| Compound | Symmetry | System | Method | Remark | Result |
|---|---|---|---|---|---|
| La8AgGa2 | C2/m | (100) surface, 18.1 Å film | mBEEF | doubtful: it includes the strain energy of another functional's geometry | surface energy 0.8 J/m2 |
| Zn5S2SeTe2 | Cm, monoclinic | I atom occupying a S lattice site (site 1 of 2), 1 out of 6 | r²SCAN+D4+SOC | - | computed widest gap near the Fermi level 1.418 eV; computed gap between filled and empty levels 0.000 eV |
| CdGaAsS(11-20) surface | R3m, rhombohedral | film 16.2 angstroms in thickness | LDA | doubtful: it includes the strain energy of another functional's geometry | surface energy 0.7 J/m2 |
| Sc2Zr2O7 | C2/m, monoclinic | - | rigid-ion Morse (force field) | - | volume 15 Å³/atom |